DFT results

| formula | symmetry | system | method | remark | surface energy [J/m2] | lab value |
|---|---|---|---|---|---|---|
| Co3Si | No. 139 | (1 0 0) slab, film thickness 7.1 Å | PET-OMat-S (machine-learned potential) | - | 2.39 | - |
| TiTaO4 | No. 13 | (0 0 1) slab, film thickness 7.5 Å | DFT (PBEsol) | - | 1.47 | - |
| MgHg2Te3 | No. 9 | (0 1 0) slab, film thickness 6.9 Å | HISS | doubtful: it includes the strain energy of another functional's geometry | 0.28 | - |
| ordered Hg0.4Zn0.6Te | No. 119 | (1 0 0) slab, film thickness 6.6 Å | DFT (PBEsol) | - | 0.28 | - |
| SrRhNiSb2 | P4/nmm | (100) surface, 8.9 Å film | MACE-MPA-0 (machine-learned potential) | - | 0.71 | - |
| BaTeS3 | Pnma | (001) surface, 22.0 Å film | DFT (PBEsol) | - | 0.30 | - |
| Cd2Zn3Se5 | I-4m2 | (100) surface, 8.2 Å film | hybrid DFT (HSE06) | - | 0.32 | - |
| NbRh | Pmma | (110) surface, 5.1 Å film | r2SCAN+rVV10 | doubtful: it includes the strain energy of another functional's geometry | 2.88 | - |
| Ti4Nb3 | No. 139 | (1 1 0) slab, film thickness 4.6 Å | hybrid DFT (HSE06) | doubtful: it includes the strain energy of another functional's geometry | 1.99 | - |
| Pd6AlSn2 | No. 189 | (10-10) slab, film thickness 6.1 Å | DFT (r2SCAN) | - | 1.28 | - |
| NiPS | No. 14 | (1 1 0) slab, film thickness 7.7 Å | r2SCAN+rVV10 | - | 1.10 | - |
| FeAsO4 | No. 31 | (1 0 0) slab, film thickness 8.7 Å | MACE-MPA-0 (machine-learned potential) | not the ground state | 0.45 | - |
| Ir3RhAl4 | No. 139 | (1 0 0) slab, film thickness 8.4 Å | HSE12 | doubtful: it includes the strain energy of another functional's geometry | 2.27 | - |
| Na | No. 229 | (1 1 1) slab, film thickness 19.3 Å | WC | doubtful: it includes the strain energy of another functional's geometry | 0.27 | Na (bcc, Im-3m): mean surface energy 0.273 J/m² (polycrystal, ultrasonic measurement) |
| MgMnP | P4/nmm | (100) surface, 9.3 Å film | HSEsol | doubtful: it includes the strain energy of another functional's geometry | 1.01 | - |
| CoNi5 | P-6m2 | (11-20) surface, 4.9 Å film | PET-OMat-S (machine-learned potential) | - | 2.45 | - |